Within DFT-HSE06, Sr on Hf's site in HfO2 (Pca21) (net spin 1 μB at charge +1 and 0 μB at charge 0) (remark: the same atoms are lower as another defect; such energies were too low in their lab check) is found to have a classical (Franck-Condon) emission energy for radiative electron capture at charge +1 of 3.91 eV and a vertical photoionization energy for hole emission from charge state +1 of 2.18 eV.
An O atom (bonded to 2 In and 2 Zn at 2.06 to 2.17 Å) in amorphous In-Ga-Zn oxide (In:Ga:Zn = 2:1:3) (defect-free, quenched sample 7) was studied in HSE06 on r2SCAN geometries (remark: such values missed their lab check; a learned potential made the glass), where its ¹⁷O C_Q equals 3.61 MHz.
one W atom replacing one Si atom 5.3 Å under the Si-terminated (021) face of ZrSi2 (in the c < a < b setting, W leaves the lattice site during relaxation) was studied in rev-vdW-DF2, where its minimum W–Zr interatomic distance equals 2.89 Å.
A metal with a share of the trapped electrons at an O vacancy holding one H (charge -1; with two electrons trapped on metals) in amorphous InGaZnO4 generated with a cooling rate of 270 K/ps was studied in HSE06 ΔSCF on r2SCAN geometries (remark: not checked against measurements; a learned potential made the glass; most sites may ionize in a larger cell; some sites include a lasting rearrangement of the glass; most sites are probably less stable than at charge +1), where its 1σ spread of the Ga 2p core-level binding-energy shift over 7 sites where that atom is Ga equals 0.44 eV.
Zn/W co-doped rocksalt AlN with 12.5% Zn and 4.17% W on the cation sites (σ = 0, single SQS configuration, Al40Zn6W2N48) was studied in DFT-r2SCAN (remark: the same calculation in r2SCAN+rVV10 missed its lab check), where its energy relative to the wurtzite-type (B4) structure equals 341.7 meV per formula unit.
Within rev-vdW-DF2, CHNH adsorbed on Al-terminated NiAl(100) is found to have a Bader charge on the adsorbate (net) of -2.18 e, an adsorption-induced work function shift Δφ for a surface area of 1.0 nm² per adsorbate of -0.30 eV and a top harmonic vibrational frequency of the adsorbed species of 3352 cm^-1.
Within DFT-PBEsol, Cl at the asymmetric 61.9° grain boundary (1 -5 5)/(-7 -1 1) (Σ17) in fluorite CoSi2 (lowest-energy configuration found, 3.96 solute atoms/nm²) (remark: not checked against measurements; the solute changed the boundary's structure; counted from an added atom in the bulk, though it's lower there on a host's site; a lower structure may exist) is found to have a segregation energy from an interstitial site in bulk CoSi2 (negative if bound) (mean per solute atom) of -2.12 eV.
V_O–V_Zr in ZrHfO4 (Pc, #7) (O site, 2 Hf + 1 Zr neighbours at a mean 2.11 Å, net moment 1 μB at charge +1 and 0 μB at charge 0, metastable form at charge 0) was studied in DD-r2SCAN (remark: the host also self-traps holes; such barriers missed their lab check, and real ones can be far lower), where its Marcus barrier for valence-band hole capture by the 0 charge state equals 0.01 eV.
Within DLPNO-CCSD(T)/CBS//B3LYP-D4 plus ωB97M-V/SMD solvation, water-induced Si–O bond scission in aqueous Si(OH)F2-OSiH3 (a molecular model of SiO2) (4 additional explicit water molecules, pure water, associative mechanism) (remark: this method missed its lab check; in ωB97M-V/SMD it lies below a neighboring minimum, so is no barrier from that side) is found to have a relative Gibbs energy of TS4 (Si-O bond breaking, 25 °C, separated reactants set to zero) of 48.1 kJ mol⁻¹.
An ordered monolayer of the alkyne C8H6 (R-C≡CH → RCC* + ½ H2, R = phenyl) on pristine (110) facet of Ta (molecules packed at 5.21 per nm², 2 to a cell) was studied in optB88-vdW on rev-vdW-DF2 geometries (remark: not checked against measurements), where its monolayer formation energy per molecule from the uncoated substrate and the vapor (negative values favorable) equals -3.78 eV.
A surface Ir atom (bonded to 9 Ir, and to 2 C of the adsorbate; 0.2 Å above the adsorbate-free surface's top heavy atom) beside intact adsorbed Ir(acac)3 on pristine iridium (111) substrate (adsorbate coverage of 0.63 per nm²) was studied in r2SCAN ΔSCF on r2SCAN+rVV10 geometries (remark: its lab check passed, but had no case like this), where its binding energy of the Ir 4f7/2 photoemission line (zero at the Fermi level, calibrated using one measured line) equals 60.70 eV, its binding energy offset of the iridium 4f7/2 photoemission peak from the substrate's own peak equals -0.11 eV, its ΔBE_initial(Ir 4f7/2) vs. substrate peak equals -0.35 eV and its final-state relaxation term in BE(Ir 4f7/2) − BE(substrate Ir 4f7/2) equals 0.24 eV.
Within DFT-HSE06, the Mn_In defect in AlInP2 (P-4m2, #115) (remark: this method missed its lab check) is found to have a maximum stable charge state, q_max of 0.00 e and a lower end of the stable charge-state range of -1 e.
Within rev-vdW-DF2, Ru(cyclo[CH2CHCHCHCHCH])(CO)3 adsorbed on Ru(10-15) precovered with 5.9 CO per nm² (1.69 nm² of surface per periodic cell) (remark: an adsorbate's ring lies on the surface, and has nearly left its metal; an adsorbed state may be short-lived) is found to have a Bader charge on the adsorbate (net) of -0.81 e, a Δφ on adsorption of -0.71 eV and a top harmonic vibrational frequency of the adsorbed species of 3064 cm^-1.
A Cl atom (in Cl2Sb; bonded to Sb; one of 2 alike) of the adsorbed product of the step N-H* + SbCl3 → N-SbCl2* + HCl on β-Si3N4(0001) with 6.0 NH2 and 6.0 NH per nm² (coverage 0.67 per nm²) was studied in r2SCAN ΔSCF on r2SCAN+rVV10 geometries (remark: its lab check passed, but had no case like this; the product may have lower forms; less sure, as electrons probably drifted into a level that the hole pulls down), where its Cl 2p3/2 core-level binding energy (CLBE, from the surface's pre-adsorption vacuum level, aligned to one measured peak) equals 203.20 eV.
Within DFT-r2SCAN, vacancy-assisted gold migration in RhSi (Pnma, #62) (substitutional on the Rh site, paired with a Rh vacancy, b < a < c setting) (remark: not checked against measurements) is found to have a vacancy–solute binding energy, positive for attraction of 0.34 eV.
The Al_i defect in beta-Ga2O3 (C2/m, #12) (+3 charge state, 1 × 10²⁰ defects per cm³, at 300 K within the relaxation time approximation, excluding scattering by free carriers) was studied in HSE06 (partly with r2SCAN force constants) + T-matrix and Boltzmann transport (remark: the same calculation in r2SCAN missed its lab check on dopants that give free carriers; the defect's scattering is probably a little low), where its upper cutoff frequency for 50% of the cumulative phonon thermal conductivity equals 1.8 THz and its phonon MFP Λ at κ_cum/κL = 50% equals 84 nm.